Computed values

ωB97M-V//ωB97X-D3(BJ) gives gaseous Zr(OMe)3(OSiMe3) (name: trimethoxo(trimethylsiloxo)zirconium) (remark: the ion is at best metastable) a Zr 4d AO contribution to the excess-electron MO (optimized anion) of 56 %, a Zr 5s AO contribution to the excess-electron MO (optimized anion) of 29 %, an O 2p AO contribution to the excess-electron MO (optimized anion) of 5 %, a fraction of the excess-electron orbital not spanned by the occupied free-atom shells at the anion equilibrium geometry of 6 % and a root-mean-square radius of the excess electron's orbital at the optimized anion geometry of 2.0 Å.